Crystal	Symmetry	System	Theory	Average volume per atom [Å³ per atom]
TaWMo2Se8	P-6m2	-	rev-vdW-DF2	20.9
zirconium tungsten titanium carbide Zr2WTi2C5	R-3m	external pressure of 12 GPa	GGA-PBEsol	10.6